α-cristobalite SiO₂(101) slab with single (Q3) silanols at a coverage of 4.9 nm⁻², N atom (in CH5GaN; bonded to 2 H and Ga; accepting an H bond from O) of the adsorbed product of the step O-GaMe2* + NH3 → O-GaMe(NH2)* + CH4 (earlier: GaMe3 binds at O-H and loses Me as CH4), areal coverage of 0.61 per square nanometer / r2SCAN+rVV10 (remark: the product may have lower forms) / shortest N–H bond length: 1.01 Å / longest N-H bond distance: 1.02 Å / N-Ga bond distance: 1.89 Å / H-to-acceptor distance in the hydrogen bond received from oxygen: 1.62 Å / perpendicular height above the outermost heavy atom of the adsorbate-free substrate: 1.1 Å
aminated monoclinic HfO₂(001) slab with 3.8 NH₂ and 3.8 OH per nm², both in bridge sites, surface N atom (bonded to 3 H and Hf; 1.0 Å above the adsorbate-free surface's top heavy atom) beside reacted HF (split into F (on Hf) and H (on N)), areal coverage of 0.95 per square nanometer / r2SCAN+rVV10 (remark: the surface is metastable, as it has a lower form; other products may be lower) / shortest N–H bond length: 1.01 Å / longest N-H bond distance: 1.02 Å / N-Hf bond distance: 2.38 Å
bare GaN(101̄0) surface, N atom (in H3N2; bonded to 2 H and N, and to Ga of the surface; donating an H bond to N) of the adsorbed product of the step N2H4 → NHNH2* + H* (N2H4 dissociates at a bond to H), areal coverage of 1.01 per square nanometer / r2SCAN+rVV10 (remark: the product may have lower forms) / shortest N–H bond length: 1.02 Å / longest N-H bond distance: 1.03 Å / N-N bond distance: 1.47 Å / adsorbate–surface N–Ga bond length: 2.09 Å / H···N hydrogen-bond length (as donor): 2.26 Å / perpendicular height above the outermost heavy atom of the adsorbate-free substrate: 1.7 Å